Mo in place of one Ti atom 1.3 Å below the Si-terminated C49-TiSi2(021) surface, axes a < c < b | rev-vdW-DF2 (remark: this method missed its lab check on pure metals; the real surface would probably be partly covered by its own adatoms) | substitution energy (Mo taken from solid Mo, Ti returned to solid Ti) 0.84 eV | segregation energy (from the like site 4.5 Å deep, negative if this site is favored) -0.21 eV